DFT results

## WNbTa2S8 (Pmm2), bromine-on-sulfur substitution (site 4 of 4), 1 in every 32 substituted
rVV10 results
electronic density of states near the Fermi level (within about 0.4 eV): 0.526 states/eV per atom

## (0001)-oriented Al3Ir surface (P63/mmc), film thickness 3.9 Å
DFT-r2SCAN results
electronic density of states near the Fermi level (within about 0.2 eV): 1.453 states/eV per atom